| compound | space group | system | functional | remark | result |
|---|---|---|---|---|---|
| bare (100)-oriented ZrN surface | - | ordered monolayer of the thiol C12H26S (R-SH → RS* + ½ H2, R = dodecyl), areal density 3.18 nm⁻², 1-molecule supercell | rev-vdW-DF2 | this kind of calculation missed its lab check; such changes were mostly too negative | change in work function on coating 0.81 eV |
| a-In2O3 | - | O atom (bonded to 4 In; 3.99 Å from the defect) (the lower in shift of 2 such) at interstitial H (charge -1; as a hydroxyl; nearest metals In at 2.4 Å, In at 2.5 Å, In at 2.7 Å, In at 2.9 Å and In at 2.9 Å) | DFT-r2SCAN | not checked against measurements; a learned potential made the glass; it may ionize in a larger cell; metals trap two of the electrons, and in HSE06 such forms are almost never as stable as charge +1; includes a lasting rearrangement of the glass; without the cell's charged background, about 0.2 eV higher per unit of positive charge; with the core hole its sign may differ | initial-state O 1s binding-energy shift (relative to its element's mean in the defect-free film) 0.24 eV; initial-state O 1s binding-energy shift (relative to the same atom without the defect) -0.01 eV |
| amorphous mixed oxide of indium, gallium and zinc in the atomic proportions 3:2:1 | - | O atom (bonded to 2 In and 1 Ga at 1.85 to 2.20 Å), sample 7, generated by quenching, no defect introduced | r2SCAN with semicore states | such values missed their lab check; a learned potential made the glass | quadrupole coupling C_Q of ¹⁷O -3.81 MHz |
| unpassivated θ-TaN(0001), Ta-terminated | - | ordered monolayer of the phosphonic acid C12H27O3P (R-PO(OH)2 → RPO3H* + ½ H2, R = dodecyl), areal density 4.48 nm⁻², 1-molecule supercell | r2SCAN+rVV10 on rev-vdW-DF2 geometries | this kind of calculation missed its lab check; such changes were mostly too negative | change in work function on coating -3.40 eV |
| amorphous In-Zn oxide (In:Zn = 1:1) | - | In atom (with a share of the trapped electrons; neighbours O at 2.23, 2.27, 2.29 and 2.31 Å; nearest metal Zn at 2.93 Å; 1.93 Å from the defect) at an O vacancy with one H 2.3 Å away (charge -1; as H on metal; the missing O was bonded to 1 In and 3 Zn; the metals nearest to the vacant site are In at 1.9 Å, Zn at 2.0 Å, Zn at 2.2 Å, Zn at 2.2 Å and In at 3.0 Å) | DFT-r2SCAN | not checked against measurements; a learned potential made the glass; it may ionize in a larger cell; metals trap two of the electrons, and in HSE06 such forms are almost never as stable as charge +1; without the cell's charged background, about 0.2 eV higher per unit of positive charge; with the core hole its sign may differ | initial-state In 1s binding-energy shift (relative to its element's mean in the defect-free film) 0.19 eV; initial-state In 1s binding-energy shift (relative to the same atom without the defect) 0.10 eV |
| amorphous In-Ga-Zn oxide (In:Ga:Zn = 10:1:1) | - | O atom (bonded to 4 In at 2.13 to 2.35 Å), defect-free, quenched sample 5 | LAK on r2SCAN geometries | such values missed their lab check; a learned potential made the glass; the sign means little, as η is near 1 | quadrupole coupling C_Q of ¹⁷O -2.90 MHz |
| HfZrO4 | Pc | N on O's site next to W on Hf's site, polar orthorhombic phase, Hf and Zr in alternate (001) planes, charge -1, spin 1, on the O site with 2 Hf and 2 Zr at a mean 2.19 Å, about C1 symmetry, nucleus: Zr with 6 O at 2.11 to 2.33 Å and 1 N at 2.18 Å, 3.35 Å from the atom with the most spin | r2SCAN on HSE06 geometries | not checked against measurements | quadrupole coupling eQVzz/h of ⁹¹Zr 28.8 MHz |
| diamond cubic Si | - | N–Ni defect pair (N_Si–Ni_i), spin magnetic moments of 0 and 1 μB in charge states +1 and 0, respectively, metastable in charge state 0 | DFT-r2SCAN | other motions may carry the capture; such barriers missed their lab check, and real ones can be far lower | Marcus capture barrier (electron capture at charge +1) 0.23 eV |
| CdTe:Na (F-43m, N_Na = 9.0×10²⁰ cm⁻³, 6.25% of Cd sites) | - | periodic dopant array, charge state q = 0, cell fixed to the undoped r2SCAN+rVV10 lattice, no SOC | DFT-r2SCAN | not checked against measurements | number of free holes per dopant 1 |
| IrO2 | P4_2/mnm, No. 136 | C trapped at a vacancy of Ir, vacancy creation plus C insertion beside 3 O, CH4 dissociating to supply C and give off H2, removed Ir at the pure element's chemical potential | RPBE on rescaled r2SCAN geometries | not checked against measurements | solution energy (without zero-point energy) 3.22 eV; solution energy (with zero-point energy from r2SCAN) 2.75 eV |
| reaction Co(tmeda)Cl2* → CoCl2* + tmeda* on Co/Si-terminated CoSi(100) precovered with 6.4 Cl per nm² | - | 1.56 nm² cell, tmeda: tetramethylethylenediamine | harmonic transition-state theory on r2SCAN+rVV10//rev-vdW-DF2 | the same calculation in rev-vdW-DF2 missed its lab check on clean surfaces' barriers; the energy of spin polarization is rev-vdW-DF2's; the barrier may be far too high, as the path may not begin at the reactant's lowest pose; only an estimate, as no saddle converged; the slab's lower magnetic state isn't used; may be too fast, as any rise to the separated fragments isn't counted; may be off by tenths of an eV, from the treatment of spin | log10 of the forward rate constant in s⁻¹ (200 °C) 3.4; log10 of the forward rate constant in s⁻¹ (300 °C) 5.2; log10 of the forward rate constant in s⁻¹ (400 °C) 6.4 |
| restructured clean m-ZrO2(001) after adsorption of 5.6 HCl molecules per nm² | - | lateral cell area of 1.07 nm² | HSE06//r2SCAN+rVV10 | a rebuilt layer, which a real surface needn't reach | shift of the vacuum level from the unmodified surface (against the potential deep in the slab) 0.21 eV |
| α-quartz SiO2(0001) with 9.7 geminal silanols per nm² | - | reaction O-H* + WF6 → O-WF5* + HF (first ligand exchange), 1.44 nm² cell | transition-state theory on rev-vdW-DF2//r2SCAN+rVV10 | r2SCAN+rVV10 missed its lab check on barriers; a lower path may exist | log10 of the rate constant of crossing the barrier in s⁻¹ (from the adsorbed state, 300 °C) 3.3; log10 of the rate constant of crossing the barrier in s⁻¹ (from the adsorbed state, 400 °C) 4.4 |
| CH3* on I-precovered Mo(110), 6.2 I nm⁻² | - | simulation cell of 1.12 nm² in the surface plane | optB88-vdW//rev-vdW-DF2 | the same calculation in rev-vdW-DF2 missed its lab check on clean surfaces | adsorption energy (negative if bound) -1.92 eV; change in adsorption energy from the clean surface (positive if weaker) 0.66 eV |
| Al(N(CH3)2)I2 adsorbed on Al/Cu-terminated θ-CuAl2(101) | - | - | optB88-vdW//rev-vdW-DF2 | the same calculation in rev-vdW-DF2 missed its lab check on binding energies | harmonic free energy of adsorption at 10 Pa (200 °C) -0.91 eV; harmonic free energy of adsorption at 10 Pa (300 °C) -0.62 eV; harmonic free energy of adsorption at 10 Pa (400 °C) -0.33 eV |
| amorphous Ga-Zn-O with Ga:Zn = 2:1 | - | O atom (bonded to 1 Ga and 2 Zn at 1.81 to 1.96 Å), sample 5, generated by quenching, no defect introduced | LAK on r2SCAN geometries | such values missed their lab check; a learned potential made the glass | quadrupole coupling C_Q of ¹⁷O 4.74 MHz |